Calculated properties

compound; system; theory; remark; initial-state O 1s binding-energy shift (relative to its element's mean in the defect-free film) [eV]; initial-state O 1s binding-energy shift (relative to the same atom without the defect) [eV]
low-density amorphous InGaZnO4 (4.75 g/cm³); "O atom (bonded to 1 In and 3 Ga; 3.65 Å from the defect) at an O vacancy holding one H (charge +1; as H on metal; the missing O was bonded to 1 In, 1 Ga and 2 Zn; nearest metals Zn at 1.7 Å, Zn at 1.9 Å, Ga at 2.2 Å, In at 2.5 Å and Zn at 3.1 Å)"; r2SCAN; "not checked against measurements; a learned potential made the glass; without the cell's charged background, about 0.2 eV higher per unit of positive charge; with the core hole its sign may differ"; 0.93; 0.15